Computed values

At the r2SCAN level, the neutral point defect H<sub>i</sub> in magnesium zinc oxide MgZn<sub>2</sub>O<sub>3</sub> (I-4m2) (30 atoms/cell) shows a largest shift of a host atom of 0.624 Å.

According to PBEsol, ordered SrS<sub>0.2</sub>Se<sub>0.8</sub> (100) (I4/mmm) (t<sub>film</sub> = 4.4 Å) has an ionization energy of 4.57 eV.

At the r2SCAN level, Hf substituting for Ti (8-fold site) in Ti3Co5 (Cmmm) (1 in 12) (remark: doubtful: it includes the strain energy of another functional's geometry) shows a substitution energy of 0.45 eV.

At the HSE06+D3 level, a two-dimensional structure of MgSnSi<sub>2</sub>O<sub>6</sub> (R3) (layer count 1) (remark: doubtful) shows an electron affinity of 0.68 eV.

According to PBEsol+D3(BJ), a (010) slab of beryllium zinc telluride BeZnTe<sub>2</sub> (Cm) (t<sub>film</sub> = 8.2 Å) has a calculated smallest direct gap of 2.462 eV.

According to mBEEF, a thin film exposing the (10-10) face of MgYAl intermetallic (approximately 9 Å thick) has a density of states within about 0.2 eV of the Fermi level of 0.945 states/eV per atom.

At the N12 level, K<sub>2</sub>V<sub>2</sub>HF<sub>3</sub>Cl<sub>4</sub> (Fmmm) shows a net moment of 0.33 μB/atom.

At the r2SCAN level, Na substituting for Pt (site 3 of 3) in Pt3Al (P4/mbm) (4.17% Na) shows a density of states within about 0.4 eV of the Fermi level of 0.465 states/eV per atom.